Computed values

Q: What does HSE06 on r2SCAN+rVV10 geometries give for non-polar orthorhombic (Pbcn) Hf0.5Zr0.5O2 with Se on 3.12% of the anion sites (stress-free, one quasi-random Hf16Zr16O62Se2 cell) (remark: not checked against measurements)?
A: The shift of the highest occupied level from its position in the polar Pca2_1 phase, using anion alignment is -0.21 eV and the conduction band minimum relative to that of the polar Pca21 phase (aligned at the anions) is 0.20 eV.

Task: estimate the HSE06 on r2SCAN+rVV10 geometries result for tetragonal (P42/nmc) HfO2 with Al on 6.25% of the cation sites and Mo on 3.12% of the cation sites (stress-free, one quasi-random Hf29Al2MoO64 cell) (remark: not checked against measurements; the tetragonal cell is distorted, and is tetragonal only on average).
Answer: shift of the highest occupied level from its position in the polar Pca2_1 phase, using anion alignment -0.16 eV and conduction band minimum relative to that of the polar Pca21 phase (aligned at the anions) 0.30 eV

Q: What does HSE06 on r2SCAN+rVV10 geometries give for monoclinic (P21/c) ZrO2 with Zn on 6.25% of the cation sites and Mo on 6.25% of the cation sites (stress-free, one quasi-random Zr28Zn2Mo2O64 cell) (remark: not checked against measurements)?
A: The shift of the highest occupied level from its position in the polar Pca2_1 phase, using anion alignment is -0.03 eV and the conduction band minimum relative to that of the polar Pca21 phase (aligned at the anions) is -0.05 eV.

Task: estimate the HSE06 on r2SCAN+rVV10 geometries result for P21/c HfO<sub>2</sub> with 6.25% of the cations replaced by Sc and 3.12% by Mo (stress-free, one quasi-random Hf29Sc2MoO64 cell) (remark: not checked against measurements).
Answer: shift of the highest occupied level from its position in the polar Pca2_1 phase, using anion alignment 0.04 eV and conduction band minimum relative to that of the polar Pca21 phase (aligned at the anions) -0.10 eV

Task: estimate the HSE06 on r2SCAN+rVV10 geometries result for antipolar orthorhombic (Pbca) Hf0.75Zr0.25O2 with uncompensated vacancies on 6.25% of the O sites (stress-free, one quasi-random Hf24Zr8O60 cell) (remark: not checked against measurements).
Answer: shift of the highest occupied level from its position in the polar Pca2_1 phase, using anion alignment 0.04 eV and conduction band minimum relative to that of the polar Pca21 phase (aligned at the anions) 0.17 eV

Task: estimate the HSE06 on r2SCAN+rVV10 geometries result for tetragonal ZrO<sub>2</sub>:Ge,Sn (P42/nmc, 6.25% Ge and 6.25% Sn relative to all cations) (stress-free, one quasi-random Zr28Ge2Sn2O64 cell) (remark: not checked against measurements).
Answer: shift of the highest occupied level from its position in the polar Pca2_1 phase, using anion alignment -0.03 eV and conduction band minimum relative to that of the polar Pca21 phase (aligned at the anions) -0.30 eV

Task: estimate the HSE06 on r2SCAN+rVV10 geometries result for Eu-doped antipolar orthorhombic Pbca Hf<sub>0.5</sub>Zr<sub>0.5</sub>O<sub>2</sub> with 18.8% Eu on the cation sites and 4.69% charge-compensating O vacancies on the O sites (stress-free, one quasi-random Hf13Zr13Eu6O61 cell) (remark: not checked against measurements; the polar phase is strongly distorted; a more distorted form of the stress-free polar phase is lower; the antipolar phase is strongly distorted; a more distorted form of the stress-free antipolar phase is lower; 4f levels left out).
Answer: shift of the highest occupied level from its position in the polar Pca2_1 phase, using anion alignment -0.05 eV and conduction band minimum relative to that of the polar Pca21 phase (aligned at the anions) -0.03 eV

Q: What does HSE06 on r2SCAN+rVV10 geometries give for non-polar orthorhombic (Pbcn) Hf0.25Zr0.75O2 with Ti on 3.12% of the cation sites (stress-free, one quasi-random Zr24Hf7TiO64 cell) (remark: not checked against measurements)?
A: The shift of the highest occupied level from its position in the polar Pca2_1 phase, using anion alignment is -0.37 eV and the conduction band minimum relative to that of the polar Pca21 phase (aligned at the anions) is 0.21 eV.

Task: estimate the HSE06 on r2SCAN+rVV10 geometries result for tetragonal ZrO<sub>2</sub>:Ge,Ti (P42/nmc, 6.25% Ge and 6.25% Ti relative to all cations) (stress-free, one quasi-random Zr28Ge2Ti2O64 cell) (remark: not checked against measurements; the polar phase is strongly distorted).
Answer: shift of the highest occupied level from its position in the polar Pca2_1 phase, using anion alignment 0.04 eV and conduction band minimum relative to that of the polar Pca21 phase (aligned at the anions) -0.15 eV

Task: estimate the HSE06 on r2SCAN+rVV10 geometries result for antipolar orthorhombic Pbca HfO<sub>2</sub> with cation fractions of 6.25% scandium and 3.12% tungsten (stress-free, one quasi-random Hf29Sc2WO64 cell) (remark: not checked against measurements).
Answer: shift of the highest occupied level from its position in the polar Pca2_1 phase, using anion alignment -0.13 eV and conduction band minimum relative to that of the polar Pca21 phase (aligned at the anions) -0.09 eV

Q: What does HSE06 on r2SCAN+rVV10 geometries give for the antipolar Pbca phase of ZrO<sub>2</sub> with 12.5% cation-site Gd and 6.25% anion-site F substitution (stress-free, one quasi-random Zr28Gd4O60F4 cell) (remark: not checked against measurements; 4f levels left out)?
A: The shift of the highest occupied level from its position in the polar Pca2_1 phase, using anion alignment is -0.07 eV and the conduction band minimum relative to that of the polar Pca21 phase (aligned at the anions) is -0.13 eV.

Task: estimate the HSE06 on r2SCAN+rVV10 geometries result for antipolar orthorhombic (Pbca) ZrO2 with La on 6.25% of the cation sites, compensating vacancies on 1.56% of the O sites and uncompensated vacancies on 3.12% of the O sites (stress-free, one quasi-random Zr30La2O61 cell) (remark: not checked against measurements).
Answer: shift of the highest occupied level from its position in the polar Pca2_1 phase, using anion alignment -0.03 eV and conduction band minimum relative to that of the polar Pca21 phase (aligned at the anions) 0.11 eV

Q: What does HSE06 on r2SCAN+rVV10 geometries give for antipolar orthorhombic (Pbca) HfO2 with Si on 3.12% of the cation sites and Ce on 3.12% of the cation sites (stress-free, one quasi-random Hf30SiCeO64 cell) (remark: not checked against measurements)?
A: The shift of the highest occupied level from its position in the polar Pca2_1 phase, using anion alignment is 0.08 eV and the conduction band minimum relative to that of the polar Pca21 phase (aligned at the anions) is 0.09 eV.

Q: What does HSE06 on r2SCAN+rVV10 geometries give for tetragonal (P42/nmc) Hf0.5Zr0.5O2 with Ag on 6.25% of the cation sites and compensating vacancies on 4.69% of the O sites (stress-free, one quasi-random Hf15Zr15Ag2O61 cell) (remark: not checked against measurements; the tetragonal cell is distorted, and is tetragonal only on average)?
A: The shift of the highest occupied level from its position in the polar Pca2_1 phase, using anion alignment is -0.04 eV and the conduction band minimum relative to that of the polar Pca21 phase (aligned at the anions) is 0.64 eV.

Q: What does HSE06 on r2SCAN+rVV10 geometries give for tetragonal (P42/nmc) ZrO<sub>2</sub> doped with Ca on 3.12% of the cation sites, with compensating vacancies on 1.56% and uncompensated vacancies on 3.12% of the O sites (stress-free, one quasi-random Zr31CaO61 cell) (remark: not checked against measurements)?
A: The shift of the highest occupied level from its position in the polar Pca2_1 phase, using anion alignment is 0.72 eV and the conduction band minimum relative to that of the polar Pca21 phase (aligned at the anions) is 0.39 eV.

Task: estimate the HSE06 on r2SCAN+rVV10 geometries result for antipolar orthorhombic (Pbca) Hf0.5Zr0.5O2 with Tb on 18.8% of the cation sites and compensating vacancies on 4.69% of the O sites (stress-free, one quasi-random Hf13Zr13Tb6O61 cell) (remark: not checked against measurements; the polar phase is strongly distorted; a more distorted form of the stress-free polar phase is lower; the antipolar phase is strongly distorted; a more distorted form of the stress-free antipolar phase is lower; 4f levels left out).
Answer: shift of the highest occupied level from its position in the polar Pca2_1 phase, using anion alignment 0.02 eV and conduction band minimum relative to that of the polar Pca21 phase (aligned at the anions) 0.11 eV